{"compound": "the reaction Ir(C2H4)2(acac)(g) + 3/2 HCHO(g) → Ir(s) + 7/2 C2H4(g) + 7/2 CO(g) + 2 H2(g)", "system": "acac: acetylacetonate", "method": "RPBE//rev-vdW-DF2", "remark": "this method missed its lab check, putting depositions too far uphill", "reaction energy without zero-point or thermal corrections [eV]": 2.78, "reaction free energy at 200 °C with each gas at 1 bar [eV]": -2.56, "reaction free energy at 300 °C with each gas at 1 bar [eV]": -3.51, "reaction free energy at 400 °C with each gas at 1 bar [eV]": -4.47}
{"compound": "reaction MoCp(CO)2(NO)(g) → Mo(s) + 1/2 C2H4(g) + C2H2(g) + HCN(g) + 3 CO(g)", "method": "RPBE//rev-vdW-DF2", "remark": "this method missed its lab check, putting depositions too far uphill", "reaction energy without zero-point or thermal corrections [eV]": 4.61, "reaction free energy at 200 °C with each gas at 1 bar [eV]": 0.90, "reaction free energy at 300 °C with each gas at 1 bar [eV]": 0.20, "reaction free energy at 400 °C with each gas at 1 bar [eV]": -0.49}
{"compound": "reaction Ru(CH2CHCH2)2(cod)(g) + 28 N2O(g) → Ru(s) + 14 CO2(g) + 11 H2(g) + 28 N2(g)", "system": "cod: 1,5-cyclooctadiene", "method": "r²SCAN+rVV10//rev-vdW-DF2", "remark": "this method missed its lab check, putting depositions too far uphill", "reaction energy without zero-point or thermal corrections [eV]": -64.82, "reaction free energy at 200 °C with each gas at 1 bar [eV]": -84.30, "reaction free energy at 300 °C with each gas at 1 bar [eV]": -87.68, "reaction free energy at 400 °C with each gas at 1 bar [eV]": -91.13}
{"compound": "reaction Rh(hfac)(CO)2(g) + 1/2 H2(g) + 2 O2(g) → Rh(s) + CF3CHO(g) + CF2O(g) + 2 CO2(g) + 2 CO(g) + HF(g)", "system": "hfac: hexafluoroacetylacetonate", "method": "optB88-vdW//rev-vdW-DF2", "remark": "this method missed its lab check, putting depositions too far uphill", "reaction energy without zero-point or thermal corrections [eV]": -6.75, "reaction free energy at 200 °C with each gas at 1 bar [eV]": -9.52, "reaction free energy at 300 °C with each gas at 1 bar [eV]": -10.07, "reaction free energy at 400 °C with each gas at 1 bar [eV]": -10.62}